r2SCAN meta-GGA predicts that Mg2NbN3 (space group P-1) has a formation energy ΔEcp relative to the most competing phases of 16 meV per atom.
r2SCAN meta-GGA gives trigonal Ca2ThS3 (space group P-3m1) a formation energy ΔEcp relative to the most competing phases of 68 meV per atom and a density of states at the Fermi energy of 0.36 per eV per atom.
r2SCAN meta-GGA predicts that triclinic Tc5ZnGa3Si6 (space group P1) has a formation energy ΔEcp relative to the most competing phases of 21 meV per atom.
r2SCAN meta-GGA predicts that NaBiS2 (space group C2/c) has a formation energy ΔEcp relative to the most competing phases of 18 meV per atom.